[GGA-PBEsol] monoclinic Zn2SrRb2SeS3 in Cm (remark: doubtful): hole effective mass mh* harmonically averaged over directions = 0.924 mₑ
[HSE06 hybrid DFT] monoclinic CuI2Cl in P2_1/m: calculated band-gap energy = 1.52 eV
[TASK] tetragonal Cu2YLaO2Te2 in P4mm: calculated largest spacing between adjacent energy levels near the Fermi level = 1.987 eV, calculated electronic gap between occupied and empty levels = 1.987 eV
[GGA-PBEsol] tetragonal Sn2Pd4Ca in I4/mcm, Pd-site Li (Li_Pd), 1 in 16: electronic density of states near the Fermi level (within about 0.4 eV) = 0.403 states/eV per atom
[GGA-PBEsol] hexagonal FeNa6S4 in P6_3mc, Fe-site Sb (Sb_Fe), 1 in 4: electronic density of states near the Fermi level (within about 0.4 eV) = 0.275 states/eV per atom, electron spin polarization in an energy window around EF = -83.99 %, total spin moment ms of the cell = 11.01 μB, largest atomic spin magnetic moment = 2.997 μB
[GGA-PBEsol] monoclinic Sn2ZnCd3O8 in Pm, neutral Sn vacancy (V_Sn) (site 1 of 2), 28-atom cell, from the pure elements: ΔEf = 10.60 eV
[DFT-LDA] trigonal AlIn5As4Sb2 in P3m1, In-site Sn (Sn_In) (site 2 of 5), 1 in 15 (remark: doubtful: it includes the strain energy of another functional's geometry): ΔE_sub = 0.77 eV
[GGA-PBEsol] Ga2Al3P3Sb2 in Imm2, (100) surface, 8.1 Å film: electron affinity (EA) = 4.27 eV
[WC] Ba3Pd2Ga2 in Immm, (100) surface, 6.5 Å film: vacuum work function = 1.91 eV
[r²SCAN+D3(BJ)-ATM] rhombohedral CuRu3Ta2Ti2 in R3m, (11-20) surface plane, 10.9 Å film: electronic density of states near the Fermi level (within about 0.2 eV) = 0.549 states/eV per atom
[PBEsol+DMFT] orthorhombic Ni3CoY2As4 in C222, As-site Sb (Sb_As) (site 3 of 3), 1 in 12: largest local d moment surviving at long times in the paramagnet = 0.602 μB, maximum short-time (τ = 0) d-shell moment = 1.481 μB
[DFT-LDA] monoclinic Ti6C2NO3 in C2/m, neutral Ti vacancy (V_Ti) (site 2 of 2), 36-atom cell: electronic density of states near the Fermi level (within about 0.4 eV) = 0.393 states/eV per atom
[r2SCAN meta-GGA] monoclinic Al2InNiRh2Hf3 in Cm, neutral Al vacancy (V_Al), 27-atom cell: electronic density of states near the Fermi level (within about 0.4 eV) = 0.493 states/eV per atom
[r2SCAN meta-GGA] TiPtGe2 in Pmc21, (010) surface, 12.9 Å film: vacuum work function = 4.83 eV
[GGA-PBEsol] monoclinic TiWHf2O8 in C2, O-site S (S_O) (next to 2 Hf and 1 W), 1 in 24 (remark: doubtful: this method may have relaxed the cell to another structure than the given one): electronic density of states near the Fermi level (within about 0.4 eV) = 0.293 states/eV per atom, total spin moment ms of the cell = 0.000 μB, largest atomic spin magnetic moment = 0.000 μB
[GGA-PBEsol] tetragonal NiRhLaSi2 in I-4m2, (100) surface plane, 6.1 Å film: vacuum work function = 3.84 eV
[r2SCAN meta-GGA] hexagonal MoW2TaN4 in P-6m2, N-site C (C_N) (next to 3 Mo and 3 W), 1 in 16: unit-cell parameter a = 2.866 angstrom, c-axis length = 11.52 angstrom, doped-site bond distance d_avg, averaged over the 6 nearest neighbours = 2.164 angstrom, change in average atomic volume = 0.257 %
[SevenNet-l3i5 (machine-learned potential)] Ba2LaRuS2O4 in I4/mmm (remark: not the ground state; doubtful: the cell and its end members may not have kept one structure): ΔE_mix vs. Fm-3m Ba2LaRuO6 and Fm-3m Ba2LaRuS6 = 123.4 meV per atom
[HSE06+D3(BJ)] monoclinic In8Te3Se4S in Pm, Te-site I (I_Te) (site 1 of 3), 1 in 6: calculated largest spacing between adjacent energy levels near the Fermi level = 0.705 eV, calculated electronic gap between occupied and empty levels = 0.000 eV
[r²SCAN+rVV10] V2Mo2Ge3Si5 in Amm2, W substituting for V (next to 3 Ge and 7 Si), 1 in 6: electronic density of states near the Fermi level (within about 0.4 eV) = 0.316 states/eV per atom
[MS0] tetragonal SnGeSi4N8 in I-4, neutral interstitial Ge (Ge_i), 28-atom cell, from the pure elements (remark: doubtful: it includes the strain energy of another functional's geometry): ΔEf = 7.28 eV
[r2SCAN meta-GGA] InZr2N MAX phase, N-site P (P_N), 12.5% P: electronic density of states near the Fermi level (within about 0.4 eV) = 0.398 states/eV per atom
[HSE06+D3(BJ)] orthorhombic VMoS3Se in Pmm2, neutral S antisite on the Se site (S_Se), 24-atom cell, from the pure elements (remark: doubtful: it includes the strain energy of another functional's geometry): ΔEf = -0.49 eV
[GGA-PBEsol] Y4C2Te in P21/m, Se substituting for Te, 1 in 4: electronic density of states near the Fermi level (within about 0.4 eV) = 0.526 states/eV per atom